DFT results

When a pair made of the gallium vacancy and a beryllium-for-gallium substitution in α-GaN (charge -1, spin 3/2, about C1 symmetry, nucleus: Ga with 4 N at 1.92 to 1.95 Å, 5.23 Å from the atom with the most spin) is calculated with DD-PBE0 on HSE06 geometries (remark: the isotropic part lacks core polarization), the isotropic ⁶⁹Ga hyperfine coupling a is -31.8 MHz and the axial ⁶⁹Ga hyperfine coupling b (A∥ = a + 2b) is 0.26 MHz.
We ran r²SCAN on HSE06 geometries on a pair made of a lithium-for-gallium substitution and a beryllium-for-gallium substitution in monoclinic Ga2O3 (charge -2, spin 1/2, on the Ga site with 4 O at a mean 1.84 Å and the Ga site with 6 O at a mean 2.00 Å, about C1 symmetry, nucleus: Ga with 4 O at 1.82 to 1.88 Å, 1.88 Å from the atom with the most spin) (remark: the isotropic part lacks core polarization; in a test radical the isotropic part was over 25% off the all-electron value) and found that its isotropic ⁶⁹Ga hyperfine coupling a is -98.1 MHz and its axial ⁶⁹Ga hyperfine coupling b (A∥ = a + 2b) is 1.75 MHz.
We ran DD-PBE0 on HSE06 geometries on a pair made of a silicon-for-arsenic substitution and gallium on the arsenic site in zinc-blende GaAs (charge 0, spin 1/2, about C1 symmetry, nucleus: Ga with 3 As at 2.43 to 2.47 Å and 1 Ga at 2.52 Å, 2.52 Å from the atom with the most spin) (remark: sensitive to the k-mesh; the isotropic part lacks core polarization) and found that its isotropic ⁶⁹Ga hyperfine coupling a is 169 MHz and its axial ⁶⁹Ga hyperfine coupling b (A∥ = a + 2b) is 42.8 MHz.